Calculated properties

Q: What does r2SCAN-L give for a neutral vacancy on the Si sublattice (VSi) (next to 2 Ge, 3 Mo, 3 Si and 2 Ta) in MoTa2Ge2Si4 [No. 5] (27-atom host supercell)?
A: The density of states within about 0.4 eV of the Fermi level is 0.336 states/eV per atom.